DFT results

r2SCAN meta-GGA gives an O atom (bonded to 2 In and 1 Zn; 2.83 Å from the defect) at an O vacancy (charge +2; the missing O was bonded to 3 In and 1 Zn; nearest metals In at 2.3 Å, In at 2.3 Å, In at 2.6 Å, Zn at 2.7 Å and In at 3.3 Å) in amorphous oxide of In and Zn in the atomic ratio 2:1 (remark: such values missed their lab check; a learned potential made the glass; includes a lasting rearrangement of the glass) a NQCC C_Q for ¹⁷O of 4.07 MHz and a quadrupole asymmetry parameter η of 0.17.